Simulation summary

## LaFeO3 (Imma)
r²SCAN+U shifted to the HSE06 gap results
refractive index at 589 nm for light polarized along a: 2.31
RI at 589 nm (along b): 2.30
refractive index at 589 nm for light polarized along c: 2.36

## CaMnO3 (R-3, #148)
r²SCAN+U shifted to the HSE06 gap results
refractive index perpendicular to the c axis at 589 nm: 2.35
refractive index at 589 nm for light polarized along c: 2.18

## TlTa(PO4)2 (C2/m, #12)
r²SCAN shifted to the HSE06 gap results
RI at 589 nm (along b): 1.80
refractive index at 589 nm in a direction 36° from the a axis: 1.81
n at 589 nm along the indicatrix axis 39° from the crystallographic c axis: 1.83

## Mg(CH2N5)2·4H2O (P-1, #2)
r²SCAN+rVV10 shifted to the HSE06 gap results
n at 589 nm along the indicatrix axis 16° from the crystallographic c axis: 1.49
refractive index at 589 nm in a direction 27° from the a axis: 1.74
n (λ = 589 nm, E at 57° to b): 1.76

## Na3SmBr6 (R-3, #148)
r²SCAN+rVV10 shifted to the HSE06 gap results
refractive index perpendicular to the c axis at 589 nm: 1.77
refractive index at 589 nm for light polarized along c: 1.80

## AgUBr5 (C2/c, #15)
r²SCAN+rVV10 shifted to the HSE06 gap results
refractive index at 589 nm in a direction 33° from the a axis: 1.93
RI at 589 nm (along b): 2.03
n at 589 nm along the indicatrix axis 53° from the crystallographic c axis: 2.05

## K2NpF8 (I4/mmm, #139)
r²SCAN shifted to the HSE06 gap results
refractive index perpendicular to the c axis at 589 nm: 1.53
refractive index at 589 nm for light polarized along c: 1.55

## KLu(CO3)2 (C2/c, #15)
r²SCAN shifted to the HSE06 gap results
n at 589 nm along the indicatrix axis 25° from the crystallographic c axis: 1.58
RI at 589 nm (along b): 1.70
refractive index at 589 nm in a direction 45° from the a axis: 1.71

## RuH2Cl6 (C2/c)
r²SCAN+rVV10 shifted to the HSE06 gap results
RI at 589 nm (close to the ab-plane normal): 0.96
n (λ = 589 nm, E at 16° to b): 1.97
refractive index at 589 nm in a direction 16° from the a axis: 2.14

## KGdSiTe4 (P21)
r²SCAN+rVV10 shifted to the HSE06 gap results
n(589 nm, E ⊥ ab): 2.82
RI at 589 nm (along b): 3.19
refractive index at 589 nm for light polarized along a: 3.24

## Tl2HgBr2Cl2 (C2/m, #12)
r²SCAN+rVV10 shifted to the HSE06 gap results
RI at 589 nm (close to the ab-plane normal): 2.23
refractive index at 589 nm in a direction 5° from the a axis: 2.34
RI at 589 nm (along b): 2.37

## C5H5NO4S (P2_12_12_1, #19)
r²SCAN+rVV10 shifted to the HSE06 gap results
refractive index at 589 nm for light polarized along a: 1.95
RI at 589 nm (along b): 1.60
refractive index at 589 nm for light polarized along c: 1.82

## FeSnSbO6 (P-31c, #163)
r²SCAN+U shifted to the HSE06 gap results
refractive index perpendicular to the c axis at 589 nm: 2.16
refractive index at 589 nm for light polarized along c: 2.12

## CsB3H8 (Cmcm, #63)
r²SCAN shifted to the HSE06 gap results
refractive index at 589 nm for light polarized along a: 1.59
RI at 589 nm (along b): 1.63
refractive index at 589 nm for light polarized along c: 1.66

## KNaGa2Br8 (R-3, #148)
r²SCAN+rVV10 shifted to the HSE06 gap results
refractive index perpendicular to the c axis at 589 nm: 1.85
refractive index at 589 nm for light polarized along c: 1.83

## C32H22Cl2N2O4Pd (P-1, #2)
r²SCAN+rVV10 shifted to the HSE06 gap results
refractive index at 589 nm in a direction 52° from the a axis: 1.71
n at 589 nm along the indicatrix axis 9° from the crystallographic c axis: 1.99
refractive index at 589 nm in a direction 41° from the a axis: 2.18

## CuInSiSe4 (I-4, #82)
r²SCAN+rVV10 shifted to the HSE06 gap results
refractive index perpendicular to the c axis at 589 nm: 3.02
refractive index at 589 nm for light polarized along c: 2.90

## C15H18N2O4S (P-1, #2)
r²SCAN+rVV10 shifted to the HSE06 gap results
refractive index at 589 nm nearly normal to the bc plane: 1.58
n at 589 nm along the indicatrix axis 3° from the crystallographic c axis: 1.85
n (λ = 589 nm, E at 8° to b): 1.86

## Rb3Mn2H9 (R-3c, #167)
r²SCAN shifted to the HSE06 gap results
refractive index perpendicular to the c axis at 589 nm: 1.82
refractive index at 589 nm for light polarized along c: 2.44

## Rb2Sb4S7 (P-1, #2)
r²SCAN+rVV10 shifted to the HSE06 gap results
n at 589 nm along the indicatrix axis 48° from the crystallographic c axis: 2.48
n (λ = 589 nm, E at 8° to b): 2.86
n at 589 nm along the indicatrix axis 44° from the crystallographic c axis: 2.99

## Tl2SrTe2 (R-3m, #166)
r²SCAN shifted to the HSE06 gap + spin-orbit coupling results
refractive index perpendicular to the c axis at 589 nm: 3.89
refractive index at 589 nm for light polarized along c: 3.64

## Sr2Ca3Bi4 (P2_1/c, #14)
r²SCAN+rVV10 shifted to the HSE06 gap results
refractive index at 589 nm nearly normal to the bc plane: 4.15
n at 589 nm along the indicatrix axis 7° from the crystallographic c axis: 4.51
RI at 589 nm (along b): 4.58

## KNaCdO2 (C2/m, #12)
r²SCAN shifted to the HSE06 gap results
n at 589 nm along the indicatrix axis 3° from the crystallographic c axis: 1.83
refractive index at 589 nm nearly normal to the bc plane: 2.04
RI at 589 nm (along b): 2.12

## KSrMnCl6 (C2/c, #15)
r²SCAN+U+rVV10 shifted to the HSE06 gap results
refractive index at 589 nm in a direction 38° from the a axis: 1.65
n at 589 nm along the indicatrix axis 41° from the crystallographic c axis: 1.86
RI at 589 nm (along b): 1.89

## Fr2ICl (R-3m)
r²SCAN+rVV10 shifted to the HSE06 gap results
refractive index perpendicular to the c axis at 589 nm: 1.72
refractive index at 589 nm for light polarized along c: 1.73

## K2SmTbO4 (P2/m, #10)
r²SCAN shifted to the HSE06 gap results
n(589 nm, E ⊥ ab): 1.79
RI at 589 nm (along b): 1.88
refractive index at 589 nm for light polarized along a: 1.88

## FrTa(PO4)2 (C2/m, #12)
r²SCAN shifted to the HSE06 gap results
RI at 589 nm (along b): 1.69
n at 589 nm along the indicatrix axis 32° from the crystallographic c axis: 1.69
refractive index at 589 nm in a direction 36° from the a axis: 1.71

## Na3AuH4 (Pmn2_1, #31)
r²SCAN shifted to the HSE06 gap results
refractive index at 589 nm for light polarized along a: 2.10
RI at 589 nm (along b): 2.22
refractive index at 589 nm for light polarized along c: 2.19

## ZnGa2Te2S2 (P1, #1)
r²SCAN+rVV10 shifted to the HSE06 gap results
refractive index at 589 nm in a direction 8° from the a axis: 2.87
n (λ = 589 nm, E at 39° to b): 2.94
n at 589 nm along the indicatrix axis 32° from the crystallographic c axis: 3.13

## AgRe2O8 (P-1, #2)
r²SCAN+rVV10 shifted to the HSE06 gap results
n at 589 nm along the indicatrix axis 46° from the crystallographic c axis: 2.01
n (λ = 589 nm, E at 41° to b): 2.18
refractive index at 589 nm in a direction 41° from the a axis: 2.18

## Tutton salt Tl2Mg(SO4)2·6H2O
r²SCAN shifted to the HSE06 gap + spin-orbit coupling results
n at 589 nm along the indicatrix axis 49° from the crystallographic c axis: 1.64
RI at 589 nm (along b): 1.65
refractive index at 589 nm in a direction 33° from the a axis: 1.65
observed: refractive index = 1.5884 (at 589 nm, middle principal value)

## CsKSnI4 (I4mm, #107)
r²SCAN+rVV10 shifted to the HSE06 gap results
refractive index perpendicular to the c axis at 589 nm: 2.58
refractive index at 589 nm for light polarized along c: 2.22